Computed values

compound  theory  remark  thermodynamic threshold energy at 0 K [eV]
dissociation of an isolated SiFClI molecule into SiFCl and I⁻ upon capture of a free electron  PBE0-D3(BJ)//ωB97X-D3(BJ)  not checked against measurements  -1.45